{"formula": "SiF₄* → SiF₃* + F* on Ru/Si-terminated CsCl-type RuSi(110) with 12.3 F/nm² preadsorbed", "case": "supercell area of 0.97 nm²", "xc": "rev-vdW-DF2", "remark": "the layer has a lower arrangement that the search missed; the surface itself rearranges; counts from the reactant's rearranged layer; may include a further rebuilding of the surface", "fluorine-silicon distance in the activated complex (bond being broken) [Å]": 1.88, "magnitude of the TS imaginary frequency with the slab atoms held fixed [cm⁻¹]": 151, "net Bader charge of the adsorbate at the transition state [e]": -0.45, "zero-point energy correction to the forward activation energy [eV]": -0.04}